Simulation summary

Compound	Case	Theory	Remark	Result
O-site vacancy in amorphous quaternary In–Ga–Zn–O, In:Ga:Zn = 5:1:6	-	HSE06 (relaxed in HSE06)	a learned potential made the glass; not checked against measurements	standard deviation over samples of the long-range migration barrier from the deepest site (charge +2) 0.17 eV
regular interfacial Si-N bond at polar 4H-SiC faces covered by nitrided SiO2	0.3 Å into the amorphous SiO2 from interface 1, the Si face, (0001), of 4H-SiC against nitrided SiO2, total charge 0, reaction: among the atoms of Si-N + HCl, a step that breaks Si-C and Cl-H and forms Si-Cl, Si-C and N-H	HISS	one path at one site in one model; a more direct path may be much lower; more than one step, with one saddle converged; the reactants have a lower arrangement; not checked against measurements	forward barrier 0.40 eV
α-cristobalite SiO2(101) with 4.9 single silanols per nm²	band of the O-H stretch of OH bonded to Hf and Si (one mode per cell) at the reacting site after the step O-H* + Hf(OiPr)4 → O-Hf(OiPr)3* + iPrOH, 1.6 nm² cell	PBEsol	not checked against measurements; another conformer than in r2SCAN+rVV10; the product may have lower forms; rough, from few k-points	infrared intensity (per cell, summed over both in-plane directions) 210 km/mol
hydroxylated β-Ga2O3(010) with 5.8 terminal and 5.8 bridging OH/nm²	reaction O-GaEt2* + N2O → O-GaEt(OEt)* + N2 (oxidant's insertion; following O-H* + GaEt3 → O-GaEt2* + C2H6; the grafted Ga is bonded to one O and one OH of the surface), surface cell area 1.37 nm²	transition-state theory on r2SCAN+rVV10	not checked against measurements	log10 of the rate constant of crossing the barrier in s⁻¹ (from the adsorbed state, 300 °C) -4.7; log10 of the rate constant of crossing the barrier in s⁻¹ (from the adsorbed state, 400 °C) -2.1
InMe3 adsorbed on β-Si3N4(0001) with 6.0 Cl and 6.0 NH per nm²	0.67 intact molecules per nm²	r2SCAN+rVV10	at best metastable, as a reacted form is lower in r2SCAN+rVV10	shortest nonbonded distance from adsorbate In to surface Cl 3.66 Å
oxidation reaction of Ge(SiH3)2(OH)-SiH3 (cluster representation of SiGe) at its Ge–Si bond with the aqueous H2O2/F⁻ system	stepwise oxidation by 1 molar preassociated etchant with 3 added explicit waters	ωB97M-V/SMD//B3LYP-D4	this method missed its lab check	electronic energy of the reactant complex relative to the separated reactants -44.6 kJ/mol; electronic energy of the first transition state relative to the separated reactants (Si-F forms) -4.2 kJ/mol; electronic energy of the first intermediate relative to the separated reactants (with the bond whole) -43.8 kJ/mol; electronic energy of the second intermediate relative to the separated reactants (with the bond broken and nothing in its place) -36.2 kJ/mol; electronic energy of the third intermediate relative to the separated reactants (with the bond broken and nothing in its place) -58.6 kJ/mol; electronic energy of the fourth transition state relative to the separated reactants (Si-F breaks) -9.8 kJ/mol
Sn adatom on freestanding monolayer 1T-HfS2	-	r2SCAN+rVV10	depends on the cell's size; a carrier spreads over the cell; not checked against measurements	formation energy when neutral (from α-Sn) 1.45 eV
Si-H bond cleavage in Si(SiH3)3-H (Si cluster model) by aqueous F⁻	etchant at 1 mol/L, no additional explicit waters, associative path	PBE0-D3(BJ)/SMD//B3LYP-D4	this method missed its lab check; no saddle was found, so a constrained structure stands in for it; in ωB97M-V/SMD it lies below a neighboring minimum, so is no barrier from that side; with so few waters the separated reactants lie too high, so the etchant seems too reactive	Gibbs energy of the second transition state relative to the separated reactants (Si-H breaks, 25 °C) 76.9 kJ/mol